First-principles data

gaseous Ge(MeCp)2, name: bis(methylcyclopentadienyl)germanium | ωB97X-D3(BJ) | shortest Ge-C distance (center to ligand) 2.284 Å | longest Ge-C distance (center to ligand) 2.782 Å | MeCp-Ge-MeCp angle 151 degrees